Within PBEsol, Au substituting for Nb (site 1 of 2) in BiNbO4 in P-1 (1 in 4) is found to have a ΔE_sub of 10.47 eV. Within PBEsol, Sr3AlGaAs4 in C2 is found to have a formation energy per atom of -0.91 eV per atom. the Sr2AuSb(110) surface in Fm-3m (13.7-Å-thick slab) was studied in r2SCAN+rVV10, where its surface formation energy equals 0.70 J/m^2. Within HSE06, a neutral copper interstitial defect (Cu_i) in Na2LiIrCl6 in R3 (supercell of 40 atoms) is found to have a theoretical largest eigenvalue gap in the neighborhood of the Fermi level of 2.568 eV, a net μ_spin per cell of 1 Bohr magnetons and a maximum site-projected spin moment of 0.224 Bohr magnetons. Within N12, manganese incorporated on the titanium sublattice (Mn_Ti) (12-fold site) in Ti5Te4 in I4/m (10% Mn doping) (remark: doubtful) is found to have a net μ_spin per cell of 1.54 Bohr magnetons. Within PBEsol, the BaTiNiAs2(100) surface in I-4m2 (12.0-Å-thick slab) is found to have a magnetization M of 0.03 μB per atom. Cs2AuBi in Cmcm was studied in PBE0, where its theoretical VBM–CBM gap equals 1.92 eV. the CuHgO2(010) surface in C2/m (9.0-Å-thick slab) was studied in PBEsol, where its average nearest-neighbour interatomic distance equals 1.939 angstrom, its geometric slab thickness excluding atomic radii equals 6.952 angstrom and its min. internuclear distance equals 1.830 angstrom. Within r2SCAN, the Fe5Pt4Ni(110) surface in Pmmm (4.3-Å-thick slab) is found to have a theoretical VBM–CBM gap of 0.00 eV. Within r2SCAN, a (100) thin film of YFe4Ge2 (thickness ~7 Å, Sn replacing the outermost Ge atoms) (remark: doubtful) is found to have an electron work function of 4.55 eV. A neutral Sc vacancy (site 1 of 2) in Sc2Ge2Se5 in Cm (36-atom cell) was studied in optB88-vdW, where its theoretical largest eigenvalue gap in the neighborhood of the Fermi level equals 0.864 eV and its theoretical E_gap (HOMO-LUMO) equals 0.000 eV. Within vdW-DF-C09, V2MnPd6 in C2/m (remark: doubtful) is found to have a magnetization M of 0.29 μB per atom. A neutral platinum vacancy defect (Vac_Pt) (next to 4 Ga and 8 Pt) in NbPt6Ga in P4/mmm (vs. pure elements, 32 atoms/cell) was studied in PET-OMAD-S (machine-learned potential), where its ΔEf equals 1.43 eV. Within r2SCAN, the YTlSSe(11-20) surface in P6_3mc (10.1-Å-thick slab) is found to have a conduction band minimum below the vacuum level of 2.45 eV. Within MACE-MPA-0 (machine-learned potential), the (100) facet of ZnP2 (zinc diphosphide) in Pna2_1 (9.2-Å-thick slab) is found to have a surface formation energy of 0.58 J/m^2. the MnFe3Co2(100) surface in Cmmm (7.9-Å-thick slab) was studied in r2SCAN, where its average nearest-neighbour interatomic distance equals 2.429 angstrom, its geometric slab thickness excluding atomic radii equals 6.431 angstrom and its min. internuclear distance equals 2.383 angstrom.